Simulation summary

a shorted capacitor of polar (Pca21) HfO2 (111) between Ru(0001) electrodes, 6 cation planes thick, hcp Ru strained to fit the film, abrupt single-domain model, polarization counted from cubic fluorite, with 1/2 O removed and 1/2 F added for each outermost cation at its top interface, polarized toward the top interface by PBEsol on r2SCAN+rVV10 geometries (remark: not checked against measurements; includes any change in the interface's reconstruction) => energy change from the stoichiometric interface (relative to O2 and F2 at 0 K, uncorrected) -0.04 eV per O replaced
short-circuited TiN(111)/Pca2_1-ZrO2(001)/TiN(111) heterostructure with each electrode terminated by its Ti plane, 8 cation planes thick, rock-salt TiN strained to fit the film, abrupt single-domain model, polarization counted from cubic fluorite, with 1/2 O removed and 1/2 N added for each outermost cation at its top interface, polarized toward the top interface by PBEsol on r2SCAN+rVV10 geometries (remark: not checked against measurements; includes any change in the interface's reconstruction) => energy change from the stoichiometric interface (relative to O2 and N2 at 0 K, uncorrected) 1.64 eV per O replaced